Computed values

| Formula | Space group | Functional | Remark | Bulk over shear modulus | Longitudinal sound speed [km/s] | Transverse sound speed [km/s] | Mean sound speed [km/s] | Debye temperature [K] | Minimum lattice thermal conductivity [W/(m K)] |
|---|---|---|---|---|---|---|---|---|---|
| PtRh<sub>2</sub>Hf | P4/mmm | DFT (r2SCAN) | metallic, and in good metals electrons carry most of the heat | 1.82 | 5.21 | 2.94 | 3.27 | 392 | 1.0 |
| K<sub>3</sub>GdP<sub>2</sub>O<sub>8</sub> | P2<sub>1</sub>/m | DFT (r2SCAN) | - | 1.86 | 5.10 | 2.85 | 3.18 | 392 | 1.0 |
| Pt<sub>5</sub>Mo | Cmmm | DFT (r2SCAN) | metallic, and in good metals electrons carry most of the heat | 2.91 | 4.51 | 2.19 | 2.46 | 295 | 0.80 |
| SrGeSeO6 | P-31c | DFT (r2SCAN) | - | 1.95 | 6.44 | 3.56 | 3.96 | 507 | 1.4 |
| Pb<sub>4</sub>IF<sub>7</sub> | Cmcm | DFT (r2SCAN) | - | 2.54 | 2.87 | 1.46 | 1.64 | 182 | 0.45 |
| AlPtNiMg | F-43m | DFT (r2SCAN) | metallic, and in good metals electrons carry most of the heat | 4.11 | 4.69 | 2.01 | 2.27 | 283 | 0.85 |
| InPtBa<sub>2</sub> | Cm | r2SCAN+rVV10 | metallic, and in good metals electrons carry most of the heat | 3.12 | 2.03 | 0.96 | 1.08 | 94 | 0.19 |
| CsB3O5 | P212121 | DFT (r2SCAN) | - | 2.34 | 3.77 | 1.96 | 2.20 | 274 | 0.75 |
| C<sub>2</sub>H<sub>3</sub>N<sub>3</sub>O<sub>4</sub>SZn | P-1 | r2SCAN+rVV10 | - | 2.36 | 4.18 | 2.17 | 2.43 | 332 | 0.99 |
| SrC<sub>4</sub>O<sub>4</sub>·3H<sub>2</sub>O | P-1 | r2SCAN+rVV10 | - | 2.98 | 5.17 | 2.49 | 2.80 | 390 | 1.2 |
| ZrCaAs | P4/nmm | DFT (r2SCAN) | metallic, and in good metals electrons carry most of the heat | 1.58 | 5.23 | 3.06 | 3.40 | 354 | 0.77 |
| ordered LaNiSb<sub>0.5</sub>As<sub>0.5</sub> | P-6m2 | DFT (r2SCAN) | metallic, and in good metals electrons carry most of the heat | 2.45 | 4.45 | 2.29 | 2.56 | 271 | 0.63 |
| Cu<sub>6</sub>ZrSi<sub>2</sub> | P4/mmm | DFT (r2SCAN) | metallic, and in good metals electrons carry most of the heat | 2.81 | 5.56 | 2.73 | 3.06 | 388 | 1.1 |
| ordered WTe<sub>0.5</sub>Se<sub>1.5</sub> | P3m1 | r2SCAN+rVV10 | - | 1.33 | 3.27 | 2.00 | 2.21 | 236 | 0.52 |
| C3H4N6O | P21/c | r2SCAN+rVV10 | - | 2.27 | 3.76 | 1.98 | 2.21 | 311 | 0.96 |
| V<sub>3</sub>RhO<sub>9</sub> | C2/c | DFT (r2SCAN) | - | 1.63 | 4.94 | 2.87 | 3.19 | 384 | 0.97 |
| ZnPd<sub>4</sub>CaSb<sub>2</sub> | R-3m | DFT (r2SCAN) | metallic, and in good metals electrons carry most of the heat | 3.82 | 3.54 | 1.56 | 1.76 | 196 | 0.52 |
| GaInAuLa | F-43m | DFT (r2SCAN) | metallic, and in good metals electrons carry most of the heat | 7.09 | 3.03 | 1.05 | 1.19 | 124 | 0.35 |
| Ag<sub>5</sub>Pt<sub>7</sub> | Pmm2 | DFT (r2SCAN) | metallic, and in good metals electrons carry most of the heat | 3.24 | 3.98 | 1.86 | 2.09 | 248 | 0.68 |
| MoNb<sub>2</sub>B<sub>2</sub> | P4/mbm | DFT (r2SCAN) | metallic, and in good metals electrons carry most of the heat | 1.39 | 8.06 | 4.88 | 5.40 | 698 | 1.9 |
| ZnPt<sub>5</sub>Fe<sub>4</sub> | P4/mmm | DFT (r2SCAN) | metallic, and in good metals electrons carry most of the heat | 2.50 | 4.67 | 2.39 | 2.67 | 331 | 0.91 |
| ordered MnFeCoGa<sub>0.5</sub>Al<sub>0.5</sub> | P-4m2 | DFT (r2SCAN) | metallic, and in good metals electrons carry most of the heat | 1.29 | 5.92 | 3.65 | 4.03 | 523 | 1.4 |
| Pd<sub>2</sub>RhMo | P4mm | DFT (r2SCAN) | metallic, and in good metals electrons carry most of the heat | 2.28 | 5.47 | 2.88 | 3.22 | 391 | 1.0 |
| CrMnY<sub>2</sub>O<sub>6</sub> | P2<sub>1</sub>/c | r2SCAN+U | - | 2.13 | 7.43 | 4.00 | 4.46 | 595 | 1.7 |